Computed values

Formula  Case  Method  Remark  Vertical level above valence band of orthorhombic Hf0.5Zr0.5O2 (charge +1 to +2) [eV]  Relaxation energy after the vertical transition (charge +1 to +2) [eV]  Mass-weighted displacement ΔQ between the charge states (+2/+1) [amu^½ Å]
V_O near the orthorhombic Hf0.5Zr0.5O2(100)/amorphous SiO2 interface  site bonded to 1 Hf and 1 Zr, 0.4 Å on the orthorhombic Hf0.5Zr0.5O2 side of interface 2  HSE06  one site in one model; a metastable level; this method missed its lab check; includes rebonding  2.53  2.13  14.7